Simulation summary

Crystal & System & Theory & Remark & Result \\
\hline
amorphous InGaZnO4 of low density (5.53 g/cm³) & Ga atom (neighbours O at 1.82, 1.83, 1.83 and 1.86 Å; nearest metal Zn at 3.08 Å), defect-free, quenched sample 3 & r2SCAN ΔSCF & not checked against measurements; a learned potential made the glass & core-level Ga 2p binding-energy shift (relative to its element's mean in the defect-free film) -0.29 eV \\
W–O bond cleavage in WO₂(OH)-OWO₂OH (a cluster model of WO₃) by OH⁻ in aqueous solution & 6 further explicit waters, etchant at 1 mol/L, hydrolysis & PBE0-D3(BJ)/SMD//B3LYP-D4 & this method missed its lab check; the change with temperature is unreliable; the metal has fewer neighbors than in many solids, so may react far more easily than its film; the metal may hold too few waters; ωB97M-V's barriers on metals are below measured ones; forms with a further bridge, which can be much lower, were left out & log10 of the Eyring rate per bond in s⁻¹ (80 °C, 1 mol/L of etchant) 10.9 \\